Computed values

Crystal & Space group & Method & Specific surface energy [J/m²] \\
\hline
Mg3BN3(10-10) slab & P63cm, no. 185 & r²SCAN & 1.21 \\
Cs2PtTe2(010) slab & Immm, no. 71 & r2SCAN+rVV10 & 0.43 \\